DFT results

Ti3InGa2 (space group P4/mmm) was studied in r2SCAN meta-GGA, where its orbital-resolved DOS at EF for Ti 3d (eV⁻¹ per Ti atom) equals 1.01, its orbital-resolved DOS at EF for In 5s (eV⁻¹ per In atom) equals 0.012, its orbital-resolved DOS at EF for In 5p (eV⁻¹ per In atom) equals 0.12, its orbital-resolved DOS at EF for Ga 4s (eV⁻¹ per Ga atom) equals 0.006 and its orbital-resolved DOS at EF for Ga 4p (eV⁻¹ per Ga atom) equals 0.12. Y₂FePt₄Si₃ (space group P-4m2) was studied in r2SCAN meta-GGA, where its orbital-resolved DOS at EF for Y 4d (eV⁻¹ per Y atom) equals 0.40, its orbital-resolved DOS at EF for Fe 3d (eV⁻¹ per Fe atom) equals 0.23, its orbital-resolved DOS at EF for Pt 5d (eV⁻¹ per Pt atom) equals 0.30 and its orbital-resolved DOS at EF for Si 3p (eV⁻¹ per Si atom) equals 0.26. Within r2SCAN meta-GGA, ScMgAgAu (space group F-43m) is found to have an orbital-resolved DOS at EF for Sc 3d (eV⁻¹ per Sc atom) of 1.16, an orbital-resolved DOS at EF for Ag 4d (eV⁻¹ per Ag atom) of 0.056 and an orbital-resolved DOS at EF for Au 5d (eV⁻¹ per Au atom) of 0.074. Within r2SCAN meta-GGA, NiMn₂N₂ (space group I4/mmm) is found to have an orbital-resolved DOS at EF for Ni 3d (eV⁻¹ per Ni atom) of 0.55, an orbital-resolved DOS at EF for Mn 3d (eV⁻¹ per Mn atom) of 0.16 and an orbital-resolved DOS at EF for N 2p (eV⁻¹ per N atom) of 0.086. Within r2SCAN+rVV10, La₄Sb₂PTe (space group P2/m) is found to have an orbital-resolved DOS at EF for La 5d (eV⁻¹ per La atom) of 0.41, an orbital-resolved DOS at EF for La 4f (eV⁻¹ per La atom) of 0.063, an orbital-resolved DOS at EF for Sb 5s (eV⁻¹ per Sb atom) of 0.001, an orbital-resolved DOS at EF for Sb 5p (eV⁻¹ per Sb atom) of 0.080, an orbital-resolved DOS at EF for P 3p (eV⁻¹ per P atom) of 0.060 and an orbital-resolved DOS at EF for Te 5s (eV⁻¹ per Te atom) of 0.002. Within r2SCAN meta-GGA, La2Fe5Co12 (space group R-3m) is found to have an orbital-resolved DOS at EF for La 5d (eV⁻¹ per La atom) of 0.50, an orbital-resolved DOS at EF for La 4f (eV⁻¹ per La atom) of 0.086, an orbital-resolved DOS at EF for Fe 3d (eV⁻¹ per Fe atom) of 0.47 and an orbital-resolved DOS at EF for Co 3d (eV⁻¹ per Co atom) of 0.83. Within r2SCAN meta-GGA, Pa₃Be₂Si₄ (space group C2/m) is found to have an orbital-resolved DOS at EF for Pa 6d (eV⁻¹ per Pa atom) of 0.39, an orbital-resolved DOS at EF for Pa 5f (eV⁻¹ per Pa atom) of 1.58 and an orbital-resolved DOS at EF for Si 3p (eV⁻¹ per Si atom) of 0.13. Sc2PdAl (space group P4/mmm) was studied in r2SCAN meta-GGA, where its orbital-resolved DOS at EF for Sc 3d (eV⁻¹ per Sc atom) equals 0.45, its orbital-resolved DOS at EF for Pd 4d (eV⁻¹ per Pd atom) equals 0.21 and its orbital-resolved DOS at EF for Al 3p (eV⁻¹ per Al atom) equals 0.25. Within r2SCAN meta-GGA, Sc5MgPd6 (space group Immm) is found to have an orbital-resolved DOS at EF for Sc 3d (eV⁻¹ per Sc atom) of 0.66 and an orbital-resolved DOS at EF for Pd 4d (eV⁻¹ per Pd atom) of 0.16. Within r2SCAN meta-GGA, SrZn2Al6 (space group P4/mmm) is found to have an orbital-resolved DOS at EF for Sr 4d (eV⁻¹ per Sr atom) of 0.50, an orbital-resolved DOS at EF for Zn 3d (eV⁻¹ per Zn atom) of 0.010 and an orbital-resolved DOS at EF for Al 3p (eV⁻¹ per Al atom) of 0.34. Ba2MgPd4Sb3 (space group P-4m2) was studied in r2SCAN meta-GGA, where its orbital-resolved DOS at EF for Ba 5d (eV⁻¹ per Ba atom) equals 0.53, its orbital-resolved DOS at EF for Pd 4d (eV⁻¹ per Pd atom) equals 0.33, its orbital-resolved DOS at EF for Sb 5s (eV⁻¹ per Sb atom) equals 0.028 and its orbital-resolved DOS at EF for Sb 5p (eV⁻¹ per Sb atom) equals 0.60. Within r2SCAN meta-GGA, V₂CrGa (space group Ama2) is found to have an orbital-resolved DOS at EF for V 3d (eV⁻¹ per V atom) of 0.81, an orbital-resolved DOS at EF for Cr 3d (eV⁻¹ per Cr atom) of 0.69, an orbital-resolved DOS at EF for Ga 4s (eV⁻¹ per Ga atom) of 0.025 and an orbital-resolved DOS at EF for Ga 4p (eV⁻¹ per Ga atom) of 0.23.